Calculated properties

A nearest-neighbor C_S–C_S pair in 2H-WS2 (2H polytype, at the measured lattice, charge 0, atom: S with 3 W at 2.40 Å, 3.2 Å from the defect) was studied in PBEsol ΔSCF on r2SCAN geometries (remark: such values missed their lab check, which had only other elements), where its S 2p binding energy shift with respect to the pristine bulk equals -0.21 eV.